rev-vdW-DF2//PBE0-D3(BJ) run on the gas-phase reaction Mo(N(CH3)2)4 → MoH(N(CH3)2)3 + CH3NCH2 (remark: not checked against measurements; a ground state's spin is unsure) finished: reaction enthalpy at 298 K = 188.7 kJ/mol
optB88-vdW//PBE0-D3(BJ) run on gas-phase reaction WOBr2 → WOBr + Br (remark: not checked against measurements; a ground state's spin is unsure) finished: reaction enthalpy at 298 K = 393.1 kJ/mol